Simulation summary

According to MACE-MPA-0 (machine-learned potential), Nb2SbAu9 (P-3m1) (remark: doubtful: it relaxed to a cell whose proportions differ from the given one's by over 8%) has a volume of 19 Å³/atom.
According to B3LYP, orthorhombic beryllium cadmium selenide BeCdSe2 (Pmn2_1) has a calculated band-gap energy of 2.8 eV.
At the HSE level, tetragonal LaPtBi2 intermetallic (P4/nmm) (remark: without LO-TO splitting) shows a highest Γ-point phonon frequency of 128 cm⁻¹.
According to HSE, monoclinic Fr6H2BrCl3 (Cm) (-1.5% biaxial strain in the (100) plane) has a volume of 43 Å³/atom.